intermetallic Ba6Pd2Ag (space group P-31m, trigonal), (10-11)-oriented surface by r2SCAN => surface energy 0.41 J m⁻²
ordered Sn0.5Ge0.25Si0.25 (space group I-42d, tetragonal), substitutional Pb impurity at the Sn site by the study of a defect (r²SCAN, against HSE06's band edges) => defect formation energy (DFE) with EF at the center of the band gap, under defect-favoring growth conditions 0.50 eV
2H delafossite AlCuO2 by PBEsol => crystal density 5.13 g/cm^3, energy above the lowest-energy combination of other phases -25 meV atom⁻¹; vs observed: AlCuO2 (rhombohedral, R-3m): density = 5.104 g/cm³ (X-ray)
gallium vanadium oxide (GaV2O6) (space group Cm, monoclinic) by r²SCAN+U => E_form -2.25 eV atom⁻¹